Simulation summary

With r²SCAN + T-matrix and Boltzmann transport, we obtain for H on N's site in wurtzite AlN (space group P63mc) (charge -2, H relaxed off the site, like an interstitial beside a vacancy, no free-carrier scattering, 1e20 defects/cm³, averaged over directions) (remark: this method missed its lab check on dopants that give free carriers; the defect's scattering is probably a little low; its structure depends on the supercell's size) a κL at 200 K of 225 W/m-K, a κL at 400 K of 116 W/m-K and a κL at 600 K of 82.2 W/m-K. With PBEsol on r²SCAN geometries, we obtain for the recoil ejection of As from the surface of In0.5Ga0.5As(110) surface without adsorbates (kick along the outward normal to the As atom, which has 2 As-In and 1 As-Ga bonds to the surface and is outermost, 1.46 nm² cell at 0 K) (remark: not checked against measurements) an unrelaxed removal energy of neutral As (all atoms fixed) of 5.47 eV.